DFT results

r²SCAN predicts that an O atom (bonded to 1 In and 2 Ga; 2.76 Å from the defect) (the higher in coupling of 2 such) at an O vacancy holding one H (charge +1; as H on metal; the missing O was bonded to 2 In, 1 Ga and 1 Zn; nearest metals Ga at 1.7 Å, Zn at 2.0 Å, In at 2.6 Å, In at 2.9 Å and Ga at 3.2 Å) in low-density amorphous structure of InGaZnO₄ at 5.53 grams per cubic centimetre (remark: such values missed their lab check; a learned potential made the glass) has a quadrupole coupling C_Q of ¹⁷O of 6.12 MHz and a field-gradient asymmetry η of 0.41.

HSE06 gives C_Si in alpha-quartz silicon dioxide (charge -1, spin 1/2, about C1 symmetry, nucleus: O with 1 C at 1.36 Å and 1 Si at 1.63 Å, 1.36 Å from the atom with the most spin, the lower in isotropic coupling's size of 2 such) (remark: this charge is never the stable one) a principal ¹⁷O hyperfine value (smallest in size) of 12.0 MHz, a principal ¹⁷O hyperfine value (middle in size) of 12.7 MHz, a principal ¹⁷O hyperfine value (largest in size) of -42.4 MHz and a core-polarization part of the isotropic ¹⁷O hyperfine coupling of 13.5 MHz.